Computed values

non-crystalline SiO2 with 4.1 surface OH groups per square nanometer, reaction O-H* + SiMe3(NEt2) → O-SiMe3* + HNEt2 (SiMe3(NEt2) = (diethylamino)trimethylsilane), 1.45 nm² periodic slab, gas held at 10 Pa by transition-state theory on optB88-vdW//r2SCAN+rVV10 (remark: r2SCAN+rVV10 missed its lab check on sticking probabilities; one patch of a glass that a learned potential made; the reference surface relaxed to a lower form; the slab has a lower form) -> log10 of the back-reaction rate constant in s⁻¹ at 250 °C 1.4, log10 of the probability of reaction per gas-surface collision at 250 °C -0.4
bare Cu(111), reaction [C5H7O2]* + HfCp2Cl2 → Cl* + [C5H7O2]Hf(C5H5)2Cl* (HfCp2Cl2 = dichlorobis(cyclopentadienyl)hafnium) at a full inhibitor layer of acetylacetone (enol) (bound by Hacac → C5H7O2* + ½ H2; 2.7 per nm²), 1.48 nm² cell, gas at 10 Pa by transition-state theory on rev-vdW-DF2//r2SCAN+rVV10 (remark: not checked against measurements; a higher saddle may lie on the way; a product has no bond to the surface, and might desorb; an unconfirmed saddle; with estimated vibrations) -> log10 of the back-reaction rate constant in s⁻¹ at 250 °C -2.5
bare W(110), reaction HfCp(NMe2)3 → C11H22HfN3* + H* (by C-H scission; HfCp(NMe2)3 = (cyclopentadienyl)tris(dimethylamido)hafnium) at a full inhibitor layer of benzenethiol (bound by PhSH → C6H5* + S* + ½ H2; 2.0 per nm²), 1.48 nm² cell, gas at 10 Pa by transition-state theory on rev-vdW-DF2//r2SCAN+rVV10 (remark: not checked against measurements; a product has no bond to the surface, and might desorb; with estimated vibrations) -> log10 of the back-reaction rate constant in s⁻¹ at 250 °C 9.9
clean ruthenium (0001) surface, reaction Mo(PhEt)2 → C16H19Mo* + H* (by C-H scission; Mo(PhEt)2 = bis(ethylbenzene)molybdenum), 1.01 nm² periodic slab, gas held at 10 Pa by transition-state theory on rev-vdW-DF2//r2SCAN+rVV10 (remark: this method missed its lab check on sticking probabilities; crowded by its periodic images) -> log10 of the back-reaction rate constant in s⁻¹ at 250 °C 7.0
clean TiN(100), reaction benzaldehyde → C7H5O* + H* (by C-H scission, on the surface's metal atoms), 1.16 nm² periodic slab, gas held at 10 Pa by transition-state theory on optB88-vdW//r2SCAN+rVV10 (remark: r2SCAN+rVV10 missed its lab check on sticking probabilities; the product is barely a minimum) -> log10 of the back-reaction rate constant in s⁻¹ at 250 °C 12.7
non-crystalline HfO2 with 6.7 surface OH groups per square nanometer, reaction [CH3O3S]* + HfCp(NMe2)3 → NMe2* + [CH3O3S]Hf(C5H5)(NMe2)2* (HfCp(NMe2)3 = (cyclopentadienyl)tris(dimethylamido)hafnium) at a full inhibitor layer of methanesulfonic acid (bound by MeSO3H + OH* → CH3SO3* + H2O; 4.2 per nm²), 1.19 nm² periodic slab, gas held at 10 Pa by transition-state theory on ωB97M-V//r2SCAN+rVV10 (remark: not checked against measurements; from a constrained structure, not a true saddle; in the adsorbed product the ligand only bridges to the surface; one patch of a glass that a learned potential made; other bonds change too; with estimated vibrations) -> log10 of the back-reaction rate constant in s⁻¹ at 250 °C -2.8
non-crystalline Al2O3 with 7.2 surface OH groups per square nanometer, reaction O-H* + Hf(MeCp)2Me(OMe) → O-Hf(MeCp)2(OMe)* + CH4 (Hf(MeCp)2Me(OMe) = methoxo(methyl)bis(methylcyclopentadienyl)hafnium), 2.22 nm² periodic slab, gas held at 10 Pa by transition-state theory on optB88-vdW//r2SCAN+rVV10 (remark: r2SCAN+rVV10 missed its lab check on sticking probabilities; one patch of a glass that a learned potential made; the slab has a lower form) -> log10 of the back-reaction rate constant in s⁻¹ at 250 °C -10.0, log10 of the probability of reaction per gas-surface collision at 250 °C -1.3
clean molybdenum (110) surface, reaction Mo(CO)6 → Mo(CO)5* + CO* at a full inhibitor layer of pivalic acid (bound by tBuCOOH → C5H9O* + O* + ½ H2; 2.6 per nm²), less one molecule per cell,, 1.54 nm² periodic slab, gas held at 10 Pa by transition-state theory on optB88-vdW//r2SCAN+rVV10 (remark: not checked against measurements; with estimated vibrations) -> log10 of the back-reaction rate constant in s⁻¹ at 250 °C 3.6, log10 of the probability of reaction per gas-surface collision at 250 °C 0.0
a-Si3N4 surface bearing 4.3 NH2 groups and 4.3 NH groups per nm², reaction [C2H3O2]* + Hf(MeCp)2Me2 → Me* + [C2H3O2]Hf(MeCp)2Me (Hf(MeCp)2Me2 = dimethylbis(methylcyclopentadienyl)hafnium) at a full inhibitor layer of acetic acid (bound by AcOH + NH2* → C2H3O2* + NH3; 4.3 per nm²), less one molecule per cell,, 1.16 nm² periodic slab, gas held at 10 Pa by transition-state theory on HSE06-D3(BJ)//r2SCAN+rVV10 (remark: not checked against measurements; from a constrained structure, not a true saddle; its edge-sharing tetrahedra may be unusually reactive; one patch of a glass that a learned potential made; the slab has a lower form; with estimated vibrations) -> log10 of the back-reaction rate constant in s⁻¹ at 250 °C -10.8, log10 of the probability of reaction per gas-surface collision at 250 °C -15.3